compound  symmetry  case  functional  remark  result
clean a-InGaZnO4 slab  -  surface O atom (bonded to Ga and In, and to Zn of the adsorbate; 1.1 Å below the adsorbate-free surface's top heavy atom; one of 2 alike) beside reacted ZnMe2 (split into CH3Zn (on O) and CH3 (on In)), adsorption density 0.86 nm⁻²  HSE06 ΔSCF on r²SCAN+rVV10 geometries  its lab check passed, but had no case like this; one small patch, and a learned potential made the glass; other products may be lower  core-level O 1s binding energy (from the vacuum level of the adsorbate-free surface, calibrated to one measured line) 535.99 eV; core-level O 1s binding-energy shift (relative to the substrate's own line) -0.05 eV
monoclinic hafnium dioxide  -  Vac_O-Vac_O pair, charge +1, spin 1/2, on the O site with 4 Hf at a mean 2.20 Å and the O site with 3 Hf at a mean 2.08 Å, about C1 symmetry, nucleus: Hf with 5 O at 2.02 to 2.16 Å, 4.06 Å from the atom with the most spin  DD-PBE0 on HSE06 geometries  hardly checked against measurements for such a metal; the orbital term is left out, and may be large; the isotropic part lacks core polarization  isotropic ¹⁷⁷Hf hyperfine coupling a 44.2 MHz; axial ¹⁷⁷Hf hyperfine coupling b (A∥ = a + 2b) 7.04 MHz
dehydrated amorphous SiO2 with strained, exposed Si sites and 1.4 free OH/nm²  -  C atom (in C6H16HfN2; bonded to 3 H and N; C-N 1.44 Å) of reacted Hf(NEtMe)4 (split into C6H16HfN2 (on O and Si) and 2 × C3H8N (on Si)), adsorption density 0.69 nm⁻²  PBEsol ΔSCF on r²SCAN+rVV10 geometries  its lab check passed, but had no case like this; one small patch, and a learned potential made the glass; the surface is metastable, as it has a lower form; other products may be lower  core-level C 1s binding energy (from the vacuum level of the adsorbate-free surface, calibrated to one measured line) 291.24 eV
SO2 on unpassivated, bare Ru(0001)  -  non-dissociative adsorption, θ = 0.99 nm⁻²  vdW-DF2  the same calculation in r2SCAN+rVV10 missed its lab check  adsorption energy (negative if bound) -1.66 eV
Si  Fd-3m  ordered alloy with Ge on 1 of 8 Si sites, neutral Si7Ge cell of symmetry P-43m, in shear on (111) along [11-2], other stresses relaxed  PBEsol  not checked against measurements; earlier instabilities weren't tested  ideal shear strength (first peak of the true stress) 6.45 GPa; engineering shear strain at the peak stress 28 %; change in the ideal shear strength from the pure host's -3.7 %
reaction SiICH2CHCH2* → SiCH2CHCH2* + I* on CoSi2(111)  -  -  non-spin-polarized r²SCAN+rVV10//rev-vdW-DF2  the same calculation in rev-vdW-DF2 missed its lab check; these minima needn't be the lowest  forward barrier from the local minimum just before the transition state 0.151 eV; reverse barrier from the local minimum just after the transition state 0.030 eV
amorphous Al2O3 surface bearing 7.2 OH groups per nm²  -  reaction O-H* + AlMe2(OiPr) → O-AlMe(OiPr)* + CH4 (AlMe2(OiPr) = isopropoxodimethylaluminium) at a full inhibitor layer of aniline (bound by aniline + OH* → C6H6N* + H2O; 4.5 per nm²), less one molecule per cell,, surface cell area 1.11 nm², p = 10 Pa  transition-state theory on optB88-vdW//r²SCAN+rVV10  not checked against measurements; an unconfirmed saddle; one patch of a glass that a learned potential made; other bonds change too; the slab has a lower form; with estimated vibrations  Arrhenius activation energy of the reaction from the adsorbed state (250 °C) 0.65 eV; log10 of the rate constant of the reaction from the adsorbed state in s⁻¹ (250 °C) 6.2; log10 of the reverse rate constant in s⁻¹ (250 °C) 2.3; log10 of the reaction probability per collision (250 °C) -6.7